DFT results

formula	space group	case	functional	remark	result
amorphous Ga2O3	-	O atom (bonded to 3 Ga; 2.90 Å from the defect) at an O vacancy (charge +2; the missing O was bonded to 3 Ga; nearest metals Ga at 1.7 Å, Ga at 2.1 Å, Ga at 2.8 Å, Ga at 3.1 Å and Ga at 3.6 Å)	HSE06 on r²SCAN geometries	such values missed their lab check; a learned potential made the glass; includes a lasting rearrangement of the glass	¹⁷O quadrupole coupling C_Q (eQV_zz/h) 4.52 MHz
C54-TiSi2(001), restructured from the clean surface, after adsorbing 15.3 N per nm²	-	A = 1.57 nm² per surface cell	r²SCAN+rVV10	a rebuilt layer, which a real surface needn't reach; from a provisional projection	mean pre-modification ICOHP of the unbroken back bonds to Si for a lifted surface Ti atom that binds 4 added N -2.40 eV; ICOHP_avg of retained Ti–Si back bonds following the modification step (lifted surface Ti coordinated by 4 introduced N) -0.49 eV
alpha-AlF3	R-3c	Se_F defect	r²SCAN with HSE06 band edges	such peaks were too low in GaN; this method missed its lab check on levels	E_em (radiative h⁺ capture, initial charge -1) 5.35 eV
the aqueous oxidation of the Si-C bond of SiF3-CH2SiH3 (a cluster model of SiC or SiCO) by H2SO5	-	3 further explicit waters, etchant at 1 mol/L, its parts already together, multistep oxidation	LC-ωPBE-D3(BJ)/SMD//B3LYP-D4	this method missed its lab check	G(reactant complex) − G(separated reactants) at 25 °C 25.6 kJ/mol; ΔG(INT) vs. separated reactants (adduct, 25 °C) 63.3 kJ/mol; ΔG of TS2 relative to the separated reactants (C–O formation, Si–C and O–O cleavage, H transfer, 25 °C) 167.2 kJ/mol; ΔG(separated reactants → product complex) at 25 °C -294.6 kJ/mol
the reaction SiH2I2* → SiH2I* + I* on Si-terminated NbSi2(10-12) precovered with 16.3 F per nm²	-	1.53 nm² cell	RPBE//rev-vdW-DF2	the layer has a lower arrangement that the search missed; the surface itself rearranges; the layer rearranges into a higher form than its reference, and a lower one may exist; may include a further rebuilding of the surface; only an estimate, as no saddle converged	transition-state level on the energy profile, with the gas-phase reactant as zero 3.03 eV
amorphous In-Ga mixed oxide with a molar In-to-Ga ratio of 1:5	-	Ga atom (bonded to 5 O; 3.85 Å from the defect) at interstitial H (charge -1; as H on metal; nearest metals Ga at 1.5 Å, Ga at 3.0 Å, Ga at 3.0 Å, Ga at 3.2 Å and Ga at 3.3 Å)	r2SCAN	not checked against measurements; a learned potential made the glass; usually not the lowest form at this charge; without the cell's charged background, about 0.2 eV higher per unit of positive charge; with the core hole its sign may differ	initial-state ΔBE(Ga 1s) vs. the Ga mean in the defect-free film -0.02 eV; initial-state Ga 1s core-level binding energy shift relative to the same atom in the defect-free structure -0.06 eV
amorphous Ga-Zn oxide (Ga:Zn = 1:1)	-	O atom (bonded to 3 Ga and 1 Zn; 3.30 Å from the defect) at interstitial H (charge -1; as a hydroxyl; nearest metals Ga at 2.4 Å, Zn at 2.5 Å, Zn at 2.5 Å, Ga at 2.8 Å and Ga at 3.0 Å)	r2SCAN	not checked against measurements; a learned potential made the glass; metals trap two of the electrons; without the cell's charged background, about 0.2 eV higher per unit of positive charge; with the core hole its sign may differ	initial-state ΔBE(O 1s) vs. the O mean in the defect-free film 0.09 eV; initial-state O 1s core-level binding energy shift relative to the same atom in the defect-free structure -0.24 eV
hydroxylated (001) face of monoclinic-phase ZrO2 bearing 7.5 bridging OH groups per square nanometer	-	Zr atom (in C9H17N2Zr; bonded to 2 N and 5 C, and to 3 O of the surface) of the adsorbed product of the step O-H* + ZrCp(NMe2)3 → O-Zr(C5H5)(NMe2)2* + HNMe2, θ = 0.93 nm⁻²	PBEsol ΔSCF on r²SCAN+rVV10 geometries	its lab check passed, but had no case like this; the product may have lower forms; less sure for a transition metal in a compound	Zr 3d5/2 core-level shift with respect to the substrate line -0.53 eV
Si2N2O	-	N primary knock-on atom (PKA), sinoite structure, c < b < a, PKA bonded to 3 Si, 200-atom supercell, 0 K, recoil along [-0.17 1 -0.64], 54° from the direction to a bonded neighbor, impact parameter 1.4 Å with the Si atom 1.0 Å ahead, single trajectory, PKA energy 17.2 eV	r²SCAN molecular dynamics	-	kinetic energy of the primary knock-on atom at 2.92 fs 14.44 eV; kinetic energy of the primary knock-on atom at 3.66 fs 13.30 eV; kinetic energy of the primary knock-on atom at 5.18 fs 11.01 eV; kinetic energy of the primary knock-on atom at 7.68 fs 8.05 eV; kinetic energy of the primary knock-on atom at 11.63 fs 4.76 eV; kinetic energy of the primary knock-on atom at 18.15 fs 2.21 eV
β-Si3N4(0001) with OH and NH coverages of 6.0 and 6.0 nm⁻²	-	etch step (*N)2(*NH)Si(OH) + HF(g) + NH3(g) → (*N)(*NH)SiF(OH) + *NH + NH3(g) (HF breaking the Si-N back bond (to *N), with NH3 as the proton's relay), 1.50 nm² slab model	RPBE//r²SCAN+rVV10	r2SCAN+rVV10 missed its lab check on barriers; a higher saddle may lie on the way; the saddle covers only a later part of the step; the saddle covers only part of the step; the surface is metastable, as it has a lower form	transition-state energy relative to the adsorbed products 0.25 eV
HfO2	Pca21	F on O's site next to Sc on Hf's site, charge +1, spin 1/2, on the O site with 3 Hf at a mean 2.10 Å, about C1 symmetry, nucleus: Hf with 7 O at 2.03 to 2.24 Å, 2.24 Å from the atom with the most spin	PBEsol on HSE06 geometries	a lower, rearranged state exists; the electron may be partly the host's own	Voronoi spin population of the atom -0.009 electrons
wurtzite AlN	P63mc	Ga on Al's site next to Ge on Al's site, charge -1, atom: Ge with 3 N at 2.01 to 2.02 Å, part of the defect	r²SCAN ΔSCF	such values missed their lab check	Ge 2p core-level shift with respect to Ge_Al in the +1 charge state -2.63 eV; Ge 2p initial-state CLS vs. Ge_Al (q = +1) -2.42 eV; final-state screening term in ΔE_B(Ge 2p) relative to Ge_Al(q = +1) -0.21 eV
elementary step cyclo[C(CH3)CH(O)CHCCH]* + O* -> cyclo[C(CH3)CCCHCH(O)]* + OH* on the Ir(100) surface	-	-	r²SCAN+rVV10//rev-vdW-DF2	the same calculation in rev-vdW-DF2 missed its lab check	activation energy relative to the separately adsorbed reactants 1.39 eV
amorphous In-Zn mixed oxide with a molar In-to-Zn ratio of 2:1	-	In atom (bonded to 6 O; 3.70 Å from the defect) at interstitial H (charge -1; as H on metal; nearest metals In at 1.8 Å, In at 1.8 Å, In at 3.2 Å, In at 3.5 Å and In at 3.6 Å)	LAK on r²SCAN geometries	such values missed their lab check, which had only other elements; a learned potential made the glass; usually not the lowest form at this charge; includes a lasting rearrangement of the glass	¹¹⁵In nuclear quadrupole coupling constant (C_Q) -101 MHz
O vacancy with one H inside, in amorphous InTiO (cation ratio In:Ti = 5:1)	-	E_F − E_CBM = 0, vs. ½O2 and ½H2	HSE06 (relaxed in HSE06)	a learned potential made the glass; not checked against measurements; single trapped electrons weren't searched, and may be lower in hybrids	standard deviation of the defect formation energy across sites (q = +1) 0.33 eV
bare Al(111)	-	reaction CoCp(CO)2 → Co(C5H5)(CO)* + CO* (dissociative adsorption), 1.10 nm² cell	transition-state theory on RPBE//r²SCAN+rVV10	r2SCAN+rVV10 missed its lab check on barriers; a higher saddle may lie on the way	log10 r (r in s⁻¹ per free site), from the gas phase at 1 Torr and 300 °C -7.9; log10 r (r in s⁻¹ per free site), from the gas phase at 1 Torr and 400 °C -6.6; log10 of the rate coefficient in s⁻¹ for crossing the barrier out of the adsorbed state at 100 °C 0.2
VSi2	P6222	suspended 1.17 nm diameter [2-1-10]-oriented nanowire, 39 atoms per unit cell, composition V13Si26	RPBE on rescaled r²SCAN geometries	partly reconstructed from the ideal cut	Fermi-level DOS per atom 0.512 states/(eV atom)
F_i near the SiO2/Si(001) interface in model 2	-	bonded to 2 Si (charge +1) or 1 Si (charge -1), 1.3 Å into Si from interface 1	HSE06	one site in one model; its rebonding leaves an atom further out short of a bond; the defect moves or rebonds away from this site; its depth differs with its charge	net spin magnetic moment in charge state -1 0.00 μB; shortest bond length of the F atom, to Si, charge state -1 1.606 Å; q_IAO(F), charge state -1 -0.55 e
cubic diamond (C)	-	V_C–V_C center, total magnetic moment 1 μB for q = +1 and 2 μB for q = 0	r2SCAN	the spin is unsure; such values missed their lab check	Franck–Condon energy E_FC in final charge state +1, from the ground-state geometry of initial charge state 0 0.11 eV; Huang–Rhys factor on the q = +1 potential energy surface, starting from the q = 0 structure 1.6; ħΩ (charge +1, +1/0 configuration coordinate) 68 meV; Franck–Condon energy E_FC in final charge state 0, from the ground-state geometry of initial charge state +1 0.12 eV; Huang–Rhys factor on the q = 0 potential energy surface, starting from the q = +1 structure 1.7; ħΩ (charge 0, +1/0 configuration coordinate) 73 meV
α-cristobalite SiO2(101) with 4.9 F per nm², after adding 1.2 HF per nm²	-	recoil ejection of H2O from the surface, outward-normal kick to the whole H2O, not covalently bound, O 0.46 Å below the topmost atom, 1.63 nm² surface cell at 0 K	r2SCAN	-	mean O-H bond length within the group before the kick 0.96 Å; H-F distance at its nearest contact with the surface (before the kick) 1.87 Å; total Bader charge of the group before recoil 0.01 e; Bader charge on the kicked O atom before the kick -1.29 e
hcp Ru (21-31) twin boundary, Mn segregant	-	solute concentration at the boundary of 1 atom/0.93 nm²	r2SCAN	only its sign was checked against measurements; the host has moments that may be an artifact	Δ(2γ_int) per solute atom in the Rice-Wang model, solute at its most stable site on either fracture surface (negative = embrittling) -0.86 eV; segregation-induced change in ideal work of fracture per unit area, solute at its most stable site on either fracture surface -0.15 J/m²
AlH(CH3)2* dissociation to Al(CH3)2* + H* on the Al/Ni termination of NiAl(110), Cp-precovered at 3.7 nm⁻²	-	lateral cell area: 1.64 nm²	rev-vdW-DF2	the layer rearranges into a higher form than its reference, and a lower one may exist	transition-state Al–H bond length for the bond being broken 2.73 Å; modulus of the imaginary harmonic frequency of the transition structure on a rigid slab 328 1/cm; q_Bader(ads) at the TS 0.11 e; zero-point energy contribution to the forward activation barrier -0.07 eV
the reaction CH3CH2OH* → CH2CH2OH* + H* on Mo(110) precovered with 1.7 C6H6 per nm²	-	1.75 nm² cell	harmonic transition-state theory on r²SCAN+rVV10//rev-vdW-DF2	the same calculation in rev-vdW-DF2 missed its lab check on clean surfaces' barriers	log₁₀ of the forward rate constant k_f (s⁻¹) at 200 °C 6.2; log₁₀ of the forward rate constant k_f (s⁻¹) at 300 °C 7.2; log₁₀ of the forward rate constant k_f (s⁻¹) at 400 °C 8.0; lg(k_rev/s⁻¹) at 300 °C, site-normalised, unit coverages 1.6
first transition state in the aqueous cleavage of the Ti-N bond of Ti(OOH)(OH)2-NHTi(OH)3 (a cluster model of titanium nitride in peroxide) by HF with H3O⁺	-	3 further explicit waters, etchant at 1 mol/L, its parts already together, a path on which the metal first binds the new group; at this point: Ti-F forms	B3LYP-D4/C-PCM	-	Ti–N(leaving group) distance 2.033 Å; unsigned wavenumber of the imaginary mode 80 1/cm; bond-forming Ti–F distance 3.027 Å; angle between the forming bond and the leaving-group bond 76 degrees